[transition-state theory on rev-vdW-DF2//r²SCAN+rVV10] bare TiN(100), dicobalt hexacarbonyl tert-butylacetylene adsorbed on a full inhibitor layer of aniline (bound by aniline → C6H6N* + ½ H2; 4.5 per nm²), less one molecule per cell,, 1.78 nm² cell (remark: not checked against measurements; with estimated vibrations): log10 of the molecular desorption rate constant in s⁻¹ at 150 °C = 11.7